DFT results

Cd2Zn2SSe3 [Pm]
functional: Stillinger-Weber (force field)
Debye temperature ΘD from the average sound velocity: 289.8 K

AsIn3P2 [Imm2]
functional: RPBE
Debye temperature ΘD from the average sound velocity: 265.3 K

GeMgO6SnZn [R3]
functional: rigid-ion Morse (force field)
Debye temperature ΘD from the average sound velocity: 534.3 K

InSc2GaO6 [R3]
functional: PBEsol
Debye temperature ΘD from the average sound velocity: 549.3 K

In3GaP4 [Amm2]
functional: r²SCAN+D3(BJ)
Debye temperature ΘD from the average sound velocity: 331.1 K

FeTa [Pm-3m]
functional: EAM (force field)
Debye temperature ΘD from the average sound velocity: 259.3 K

Al2PAs [Pmn21]
functional: LDA
Debye temperature ΘD from the average sound velocity: 458.2 K

PdPtSi [Pm]
functional: PET-OMat-S (machine-learned potential)
Debye temperature ΘD from the average sound velocity: 271.3 K

MoSi2Ti [P-6m2]
functional: PBEsol
Debye temperature ΘD from the average sound velocity: 535.3 K

LiNaNb2O6 [R3]
functional: PBEsol
Debye temperature ΘD from the average sound velocity: 519.6 K

SrPb2Al3Ge3H3 [R3]
functional: PET-MAD-S 1.6 (machine-learned potential)
Debye temperature ΘD from the average sound velocity: 259.8 K

GeN2OSi [P2_1]
functional: r2SCAN
Debye temperature ΘD from the average sound velocity: 654.4 K

CrKS7Sb2 [C2]
functional: MACE-MPA-0 (machine-learned potential)
Debye temperature ΘD from the average sound velocity: 150.3 K

Al6InZn3 [P1]
functional: MACE-MPA-0 (machine-learned potential)
Debye temperature ΘD from the average sound velocity: 209.4 K

Bi2Fe12PbSn [P-6m2]
functional: PET-OMat-S (machine-learned potential)
Debye temperature ΘD from the average sound velocity: 279.6 K

AlInS3 [R3c]
functional: PBEsol
Debye temperature ΘD from the average sound velocity: 384.5 K